First-principles data

tetragonal MgPd2Cu (I4/mmm), point defect Pt_Pd (site 1 of 2), site fraction 1/16; PBEsol; average DOS within approximately ±0.4 eV of the Fermi level: 0.250 states/eV per atom
rhombohedral Sn4GeSi3 (R3m); rMS-RPBEl; average DOS within approximately ±0.4 eV of the Fermi level: 0.207 states/eV per atom
orthorhombic Ca2Ni4AlSi3 (C222), point defect Ge_Si (4-fold site), site fraction 1/9; r2SCAN+SOC; average DOS within approximately ±0.4 eV of the Fermi level: 0.600 states/eV per atom
trigonal Co2AlSi2 (P-3m1), point defect Cr_Al, site fraction 1/6; r2SCAN+rVV10; average DOS within approximately ±0.4 eV of the Fermi level: 0.411 states/eV per atom; spin polarization P close to the Fermi level: 15.72 %; net magnetic moment of the simulation cell (spin only): 3.112 μB; largest local magnetic moment (spin contribution): 2.661 μB
Pd8AuSn6 (R-3), neutral Pd interstitial, 30-atom cell; PBEsol; average DOS within approximately ±0.4 eV of the Fermi level: 0.385 states/eV per atom
tetragonal VCrPd14 (P4/mmm); PBEsol (remark: doubtful); average DOS within approximately ±0.4 eV of the Fermi level: 1.223 states/eV per atom; spin polarization P close to the Fermi level: 8.70 %; largest local magnetic moment (spin contribution): 2.603 μB
TiTaCr4 (F-43m); AM05; average DOS within approximately ±0.4 eV of the Fermi level: 0.801 states/eV per atom
Sc3In3Sb2Te4 (P-1); PBEsol; average DOS within approximately ±0.4 eV of the Fermi level: 0.350 states/eV per atom
orthorhombic Ir3NiSi2 (Pmc21), point defect Al_Si (next to 9 Ir and 1 Ni), site fraction 1/8; r2SCAN+rVV10+SOC; average DOS within approximately ±0.4 eV of the Fermi level: 0.548 states/eV per atom
tetragonal ZrPt2Si2 (P4/nmm), point defect Zr_i^{×}, 40-atom supercell; HSE06; average DOS within approximately ±0.4 eV of the Fermi level: 0.311 states/eV per atom
monoclinic Sr2CaAg2Al7 (C2/m); PBEsol+D3(BJ); average DOS within approximately ±0.4 eV of the Fermi level: 0.413 states/eV per atom
rhombohedral barium hexafluoridorhodate(IV) (R-3m), point defect O_F, 5.56% O doping; PBEsol; average DOS within approximately ±0.4 eV of the Fermi level: 0.510 states/eV per atom; spin polarization P close to the Fermi level: -45.91 %; net magnetic moment of the simulation cell (spin only): 4 μB; largest local magnetic moment (spin contribution): 0.766 μB
CaPt4Si2 (P42/mnm), neutral Si interstitial, 28-atom cell; HSE06; average DOS within approximately ±0.4 eV of the Fermi level: 0.254 states/eV per atom
D019 MoCo3, point defect Cu_Mo, 25% Cu doping; LDA; average DOS within approximately ±0.4 eV of the Fermi level: 1.235 states/eV per atom; spin polarization P close to the Fermi level: -20.39 %; net magnetic moment of the simulation cell (spin only): 7.49 μB; largest local magnetic moment (spin contribution): 0.994 μB
trigonal Zr6PtSb2 (P31m), point defect Bi_Sb, site fraction 1/12; r2SCAN; average DOS within approximately ±0.4 eV of the Fermi level: 0.659 states/eV per atom
tetragonal ZrTa2Si2 (P4/mbm), point defect Ti_Zr, site fraction 1/6; PBEsol; average DOS within approximately ±0.4 eV of the Fermi level: 0.347 states/eV per atom